DFT results

When a Ga atom (bonded to 4 O at 1.84 to 1.88 Å) in amorphous indium gallium zinc oxide with an atomic ratio of In:Ga:Zn = 5:1:3 (sample 5, generated by quenching, no defect introduced) is calculated with DFT-r2SCAN (remark: such values missed their lab check; a learned potential made the glass), the quadrupole coupling C_Q of ⁷¹Ga is 8.7 MHz and the field-gradient asymmetry η is 0.89. We ran LAK on r2SCAN geometries on a Ga atom (neighbours O at 1.84, 1.90 and 1.94 Å; H at 1.56 Å; nearest metal Ga at 2.98 Å; 1.56 Å from the defect) at an O vacancy holding one H (charge +1; as H on metal; the missing O was bonded to 3 Ga; nearest metals Ga at 1.6 Å, Ga at 2.7 Å, Ga at 3.2 Å, Ga at 3.4 Å and Zn at 3.4 Å) in amorphous gallium zinc oxide with an atomic Ga:Zn ratio of 2:1 (remark: such values missed their lab check; a learned potential made the glass; the sign means little, as η is near 1) and found that its quadrupole coupling C_Q of ⁷¹Ga is -27.9 MHz and its field-gradient asymmetry η is 0.92. When a Ga atom (bonded to 3 O and 1 H; to 4 O without the defect; 1.43 Å from the defect) at an O vacancy with one H 2.1 Å away (charge -1; as H on metal; the missing O was bonded to 2 Ga and 1 Zn; the metals nearest to the vacant site are Ga at 1.4 Å, Ga at 1.4 Å, Zn at 1.9 Å, Ga at 3.8 Å and In at 3.8 Å) in amorphous InGaZnO₄ with a low mass density of 5.24 g cm⁻³ is calculated with HSE06 on r2SCAN geometries (remark: such values missed their lab check; a learned potential made the glass; metals trap two of the electrons, and in HSE06 such forms are almost never as stable as charge +1), the quadrupole coupling C_Q of ⁷¹Ga is -12.0 MHz. When a Ga atom (bonded to 4 O; to 5 O without the defect; 3.53 Å from the defect) at interstitial H (charge -1; as a hydroxyl; nearest metals In at 2.6 Å, Ga at 2.8 Å, In at 2.9 Å, Ga at 3.0 Å and In at 3.1 Å) in amorphous indium gallium zinc oxide with an atomic ratio of In:Ga:Zn = 2:3:1 is calculated with HSE06 on r2SCAN geometries (remark: such values missed their lab check; a learned potential made the glass; metals trap two of the electrons, and in HSE06 such forms are almost never as stable as charge +1; includes a lasting rearrangement of the glass; the sign means little, as η is near 1), the quadrupole coupling C_Q of ⁷¹Ga is -17.0 MHz. When a Ga atom (neighbours O at 1.82, 1.88 and 1.88 Å; H at 1.59 Å; nearest metal Zn at 2.82 Å; 1.59 Å from the defect) at interstitial H (charge -1; as H on metal; nearest metals Ga at 1.6 Å, Zn at 1.7 Å, Zn at 2.8 Å, Ga at 3.1 Å and Zn at 3.4 Å) in amorphous gallium zinc oxide with an atomic Ga:Zn ratio of 1:2 is calculated with LAK on r2SCAN geometries (remark: such values missed their lab check; a learned potential made the glass; usually not the lowest form at this charge; includes a lasting rearrangement of the glass), the quadrupole coupling C_Q of ⁷¹Ga is 9.5 MHz and the field-gradient asymmetry η is 0.33. When a Ga atom (bonded to 4 O; 2.42 Å from the defect) at interstitial H (charge +1; as a hydroxyl; nearest metals Ga at 2.4 Å, Ga at 2.5 Å, Ga at 2.6 Å, In at 2.8 Å and Ga at 2.8 Å) in amorphous indium gallium oxide with an atomic In:Ga ratio of 1:5 is calculated with HSE06 on r2SCAN geometries (remark: such values missed their lab check; a learned potential made the glass), the quadrupole coupling C_Q of ⁷¹Ga is 18.3 MHz. We ran LAK on r2SCAN geometries on a Ga atom (bonded to 5 O; 3.93 Å from the defect) at an O vacancy (charge +2; the missing O was bonded to 3 Ga; nearest metals Ga at 1.8 Å, Ga at 1.9 Å, Ga at 2.6 Å, Ga at 3.2 Å and Ga at 3.3 Å) in amorphous Ga-Zn oxide (Ga:Zn = 5:1) (remark: such values missed their lab check; a learned potential made the glass; includes a lasting rearrangement of the glass) and found that its quadrupole coupling C_Q of ⁷¹Ga is -17.7 MHz. When a Ga atom (bonded to 5 O; 3.78 Å from the defect) at interstitial H (charge -1; as a hydroxyl; nearest metals Ga at 2.4 Å, In at 2.7 Å, In at 2.8 Å, Ga at 3.0 Å and Ga at 3.1 Å) in amorphous In-Ga oxide (In:Ga = 1:1) is calculated with DFT-r2SCAN (remark: such values missed their lab check; a learned potential made the glass; it may ionize in a larger cell; metals trap two of the electrons, and in HSE06 such forms are almost never as stable as charge +1), the quadrupole coupling C_Q of ⁷¹Ga is -11.6 MHz and the field-gradient asymmetry η is 0.51. When a Ga atom (bonded to 4 O; 3.47 Å from the defect) at interstitial H (charge +1; as a hydroxyl; nearest metals In at 2.5 Å, In at 2.7 Å, In at 2.9 Å, In at 3.2 Å and In at 3.3 Å) in amorphous In-Ga oxide (In:Ga = 3:1) is calculated with HSE06 on r2SCAN geometries (remark: such values missed their lab check; a learned potential made the glass), the quadrupole coupling C_Q of ⁷¹Ga is -10.2 MHz. When a Ga atom (neighbours O at 1.83, 1.86, 1.88, 1.98 and 2.28 Å; nearest metal Ga at 2.88 Å; 2.76 Å from the defect) at interstitial H (charge +1; as a hydroxyl; nearest metals Ga at 2.4 Å, In at 2.6 Å, Ga at 2.7 Å, In at 2.7 Å and Ga at 2.8 Å) in amorphous indium gallium oxide with an atomic In:Ga ratio of 2:1 is calculated with DFT-r2SCAN (remark: such values missed their lab check; a learned potential made the glass), the quadrupole coupling C_Q of ⁷¹Ga is 21.7 MHz and the field-gradient asymmetry η is 0.65. When a Ga atom (with a share of the trapped electrons; neighbours O at 1.83, 1.92 and 1.94 Å; nearest metal Zn at 2.35 Å; 3.32 Å from the defect) at interstitial H (charge -1; as a hydroxyl; nearest metals Zn at 2.5 Å, Ga at 2.6 Å, Ga at 2.6 Å, Zn at 2.7 Å and Zn at 2.9 Å) in amorphous gallium zinc oxide with an atomic Ga:Zn ratio of 1:1 is calculated with HSE06 on r2SCAN geometries (remark: such values missed their lab check; a learned potential made the glass; metals trap two of the electrons), the quadrupole coupling C_Q of ⁷¹Ga is -34.1 MHz and the field-gradient asymmetry η is 0.14. When a Ga atom (bonded to 5 O; to 4 O without the defect; 3.02 Å from the defect) at interstitial H (charge -1; as a hydroxyl; nearest metals Ga at 2.4 Å, In at 2.4 Å, Ga at 2.5 Å, Zn at 2.6 Å and Ga at 2.7 Å) in amorphous indium gallium zinc oxide with an atomic ratio of In:Ga:Zn = 1:4:1 is calculated with HSE06 on r2SCAN geometries (remark: such values missed their lab check; a learned potential made the glass; metals trap two of the electrons, and in HSE06 such forms are almost never as stable as charge +1), the quadrupole coupling C_Q of ⁷¹Ga is 14.7 MHz.